Simulation summary

bare (111)-oriented aluminum surface, ordered monolayer of the thiol C12H26S (R-SH → RS* + ½ H2, R = dodecyl), Γ = 4.84 molecules nm⁻², 1/cell
functional: rev-vdW-DF2
remark: this kind of calculation missed its lab check; such changes were mostly too negative; a thicker slab binds a little more weakly
change in work function on coating: -0.85 eV

terminal O atom attached to only one Si near the a-SiO2/monolayer MoS2 heterointerface, 1.1 Å into the a-SiO2 from interface 1
functional: HSE06+D3(BJ)
remark: one site in one model; shallow levels aren't counted; includes a wider rearrangement of the stack; a charge that is stable in HSE06 wasn't tried in r2SCAN; the defect moves or rebonds away from this site
stable charge with the Fermi level at the VBM of monolayer MoS2: 1 e
stable charge with the Fermi level at the CBM of monolayer MoS2: -1 e

otherwise unpassivated Si(001)-(2×1), reaction I* + H* → HI(g) (recombinative desorption) at facing atoms of two dimer rows (Si-I and Ge-H), 2.36 nm² surface cell
functional: r²SCAN+rVV10
remark: not checked against measurements; a state with two lone dangling bonds may have a lower, spin-polarized form
reaction energy (to the separated products): 2.40 eV

cerium-doped cubic SrTiO3 (space group Pm-3m), 6.25% Ti-site substitution, 1.0×10²¹ cm⁻³, periodic dopants in charge state q = 0, undoped lattice parameters from r2SCAN, w/o SOC
functional: r²SCAN
remark: not checked against measurements; forms that distort the whole host were lower
shift of the valence band edge on doping (aligned at the host's cores): -0.037 eV
spectral weight kept by the valence band edge: 99 %
share of the valence band edge on Ce: 0.0 %
shift of the conduction band edge on doping (aligned at the host's cores): 0.057 eV
spectral weight kept by the conduction band edge: 77 %
share of the conduction band edge on Ce: 0.2 %

bare wurtzite ZnO(10-10), Al atom (in C4H10AlO; bonded to O and C, and to 2 O of the surface) of the adsorbed product of the step AlMe2(OiPr) → AlMe(OiPr)* + Me*, coverage 0.75 per nm²
functional: r²SCAN on r²SCAN+rVV10 geometries
remark: the product may have lower forms
Bader charge of Al (ground state): 2.41 e
Bader charge of Al (with the core hole, counting its charge): 2.69 e
adsorbate's gain of Bader electrons with the core hole (which overstates the charge transfer): 0.32

otherwise clean GaN(10-10) surface, reaction SiH4(g) + NH2* → NH(SiH3)* + H2(g) (exchange with a surface group; the molecule's Si atom gives one of its own H atoms to the leaving group, and takes the surface's) at a surface Ga atom, H adsorbed on a neighbouring N atom, 1.32 nm² slab cell
functional: r²SCAN+rVV10
remark: not checked against measurements; other bonds change too; the reference surface relaxed to a lower form; the surface rearranged as it relaxed
reaction energy (from the separated reactants to the separated products): -1.45 eV
reaction energy (from the separated reactants to the adsorbed products, before desorption): -1.55 eV
desorption energy of the gaseous product: 0.09 eV

a-SiO2 with 2.1 OSiMe3/nm² and 2.1 OH/nm², etch step (*O)3Si(OSi(CH3)3) + H2O(g) → (*O)3Si(OH) + Si(CH3)3(OH)(g) (H2O replacing OSi(CH3)3), at the Si atom initially coordinated to four O atoms at 1.59, 1.61, 1.65 and 1.65 Å, breaking the 1.59 Å bond, 1.45 nm² supercell
functional: HSE06-D3(BJ)//r²SCAN+rVV10
remark: one patch of a glass that a learned potential made; one site of one small amorphous model
lowest unoccupied level of the slab (after the step, with any gaseous product gone, relative to vacuum): -1.41 eV

h-BN (P63/mmc), Si on B's site next to a vacancy of B, at the measured lattice, charge -3, spin 1/2, about C1 symmetry, nucleus: N with 2 B at 1.38 to 1.39 Å, 2.56 Å from the atom with the most spin
functional: DD-PBE0 on HSE06 geometries
isotropic ¹⁴N hyperfine coupling a: 7.68 MHz
axial ¹⁴N hyperfine coupling b (A∥ = a + 2b): 0.95 MHz
quadrupole coupling eQVzz/h of ¹⁴N: -2.29 MHz
net spin on the atom (in its Voronoi cell): 0.021 electrons

interstitial Rh in amorphous GeSe, average of the lowest-energy sites of the cells
functional: r²SCAN
remark: not checked against measurements; a learned potential made the glass; charge or spin leaves the guest in some cells
transition level above valence band (0/-1): 0.53 eV

AlN, Pt-on-Al substitution (PtAl), charge state +2, total spin 1/2, point group approx. Cs
functional: HSE
net spin on all the Al atoms: 0.04 electrons
net spin on all the N atoms: 0.55 electrons
net spin on all the Pt atoms: 0.41 electrons

(K,Nb)-substituted perovskite BaTiO3 with 4 K_Ba and 4 Nb_Ti in a 8-f.u. cell, disorder modeled by one SQS, zero external stress, Cc space group, a ≤ b ≤ c in pseudocubic notation
functional: PBEsol on r²SCAN+rVV10 geometries
remark: not checked against measurements
mean Born effective charge of Ba along a: 2.76 e
mean Born effective charge of Ba along b: 2.72 e
mean Born effective charge of Ba along c: 2.72 e
mean Born effective charge of K along a: 1.17 e
mean Born effective charge of K along b: 1.20 e
mean Born effective charge of K along c: 1.20 e

reaction SiHCl3* → SiHCl2* + Cl* on Si-terminated NbSi2(10-12) precovered with 7.8 CH3 per nm², surface cell area 1.53 nm²
functional: r²SCAN+rVV10//rev-vdW-DF2
remark: not checked against measurements; the surface itself rearranges; may include a further rebuilding of the surface
reaction energy (each species adsorbed separately): -0.08 eV

three-step thermal ALD of Ni on the Ni(111) surface with sequential NiCl2, O2 and NH3 exposures, doses: 10 Pa for 2 s then 100 Pa for 10 s then 100 Pa for 10 s, with 5 s purges
functional: a mean-field microkinetic model on optB88-vdW//rev-vdW-DF2 (worse than guessing on published processes)
remark: this model missed its lab check; growth may be false or begin too cold, as the functionals may put it too far downhill; saturation is unsure, as dense layers rebuild the surface; no growth of Ni, with solid NiO favoured
net Ni growth per cycle (100 °C): 0.00 atoms/nm²

InP, Be-on-In substitution (BeIn), minimum-energy configuration at every charge state
functional: DD-r²SCAN
relaxation volume (charge -1, Fermi level at the valence band top): -24.8 Å³
relaxation volume (charge -1, Fermi level at the conduction band bottom): -38.8 Å³
slope of the formation energy with tensile biaxial strain in the (001) plane (charge -1, Fermi level at the valence band top): 100 meV/%
slope of the formation energy with tensile strain under uniaxial stress along [110] (charge -1, Fermi level at the valence band top): 50 meV/%

Sn silicate Sn-O scission by H2O2(aq) (cluster model Sn(OH)3-OSi(OH)3, no O-O scission), microsolvated by 3 extra waters, 1 mol/L etchant, metal binds the entering ligand first
functional: ωB97M-V/C-PCM//B3LYP-D4
remark: this method missed its lab check; includes the metal's uptake of water; the metal may hold too few waters; forms with a further bridge, which can be much lower, were left out
Gibbs energy of the product complex relative to the separated reactants (25 °C): -24.2 kJ/mol

product complex of the gas-phase abstraction Rh(EtCp)(chd) + F → Rh(cyclo[CH2CHCHCHCHCH])(EtCp) + HF, doublet; chd: 1,3-cyclohexadiene
functional: PW6B95-D3(BJ)//ωB97X-D3(BJ)
remark: not checked against measurements
enthalpy at 298 K relative to the separated reactants: -256.9 kJ/mol

polar Pca2₁ ZrO2 containing Sc on 12.5% of cation sites together with compensating O-site vacancies on 3.12% of O sites, (111) film, biaxial strain ε = 0%, one quasi-random cation arrangement in a Zr28Sc4O62 cell
functional: r²SCAN
remark: not checked against measurements; the polar phase is strongly distorted
calculated band gap (counting any defect levels): 4.1 eV

first intermediate in the aqueous cleavage of the Si-Si bond of SiH3-SiH3 (a cluster model of silicon) by OH⁻, 6 further explicit waters, etchant at 1 mol/L, associative path; at this point: adduct
functional: B3LYP-D4/C-PCM
Si-Si distance (bond to the leaving group): 2.354 Å
Si-O distance (new bond): 1.903 Å
angle between the new bond and the bond to the leaving group: 95 degrees

4H-SiC, Mg-F pair (Mg_Si–F_i), 4H polytype, charge 0, spin 1/2, on the quasi-cubic site of Si, about Cs symmetry, nucleus: F with 1 C at 1.44 Å and 1 Mg at 1.79 Å, part of the defect, 2.38 Å from the atom with the most spin
functional: PBEsol on HSE06 geometries
net spin on the atom (in its Voronoi cell): 0.021 electrons

C-type La2O3, Pd-on-La substitution (PdLa), site 8a, first shell 6 × O at 2.45 Å on average, μi = μi(elemental)
functional: rev-vdW-DF2 with HSE06 band edges
remark: not checked against measurements
formation energy with Fermi level in mid gap: 9.02 eV
most stable charge with Fermi level in mid gap: -1 e

hydroxylated α-Al2O3(0001) slab carrying 15.3 bridging OH groups per square nanometre, reaction O-H* + O-Mg(OH)* → (O)2Mg* + H2O (condensation; following O-H* + MgCp2 → O-Mg(C5H5)* + CpH and then O-Mg(C5H5)* + H2O → O-Mg(OH)* + CpH; the grafted Mg is bonded to one O and two OH of the surface), 1.37 nm² supercell
functional: HSE06-D3(BJ)//r²SCAN+rVV10
remark: not checked against measurements
reaction energy (to the separated products): 1.30 eV
reaction energy (to the adsorbed products, before desorption): 0.28 eV
desorption energy of the gaseous product: 1.02 eV

anatase TiO2 (I41/amd), N-Y pair (NO–YTi), charge +1, spin 1/2, about Cs symmetry, nucleus: Y with 5 O at 2.12 to 2.26 Å and 1 N at 2.42 Å, part of the defect, 2.42 Å from the atom with the most spin
functional: PBEsol on HSE06 geometries
net spin on the atom (in its Voronoi cell): 0.008 electrons

otherwise clean Si0.75Ge0.25(001)-2×1, band of the Si-H stretch of SiH bonded to three Si (one mode per cell) at the reacting site before the step Cl* + H* → HCl(g) (at the two atoms of one dimer (Si-Cl and Si-H)), cell area 2.4 nm²
functional: rev-vdW-DF2
harmonic wavenumber: 2096 cm-1

the reactant complex of the gas-phase ligand exchange Ti(CH3)Cl3 + AlCl3 → TiCl4 + Al(CH3)Cl2, singlet
functional: ωB97X-D3(BJ)
Ti-C distance (bond that the reaction breaks): 2.01 Å
Ti-C Mayer bond order (bond that the reaction breaks): 1.24
Al-Cl distance (bond that the reaction breaks): 2.22 Å
Al-Cl Mayer bond order (bond that the reaction breaks): 0.74
Ti-Cl distance (bond that the reaction forms): 2.45 Å
Ti-Cl Mayer bond order (bond that the reaction forms): 0.59